Calculated properties

When inverse spinel nickel ferrite (space group Imma, no. 74) is calculated with DFT-r2SCAN, the largest spin moment on one atom is 4.103 μB. Experiment gives NiFe2O4 (inverse spinel, Fd-3m) an ordered moment of 4.86 μB (for Fe, tetrahedral A site, neutron diffraction).